Simulation summary

Calculations on AcCuTeO₆ (P312, No. 149) (+3.6% shear strain between [11-20] and [0001]) with HSE06 yield a mean distance to the nearest neighbour of 1.985 Å, a shortest distance from O to its first shell of neighbours of 1.915 Å and a longest distance from O to its first shell of neighbours of 1.989 Å.
Calculations on ZrAuZn₂ (Fm-3m, No. 225) (on the lattice of TiAuZn2) with r2SCAN yield a mean distance to the nearest neighbour of 2.696 Å and a mean distance from the Zr site to its 8 nearest neighbours of 2.696 Å.